Computed values

## Nb6S8Sn in P-3, neutral O interstitial, simulation box of 30 atoms
TM results
DOS within ~0.4 eV of E_F: 0.261 states/eV per atom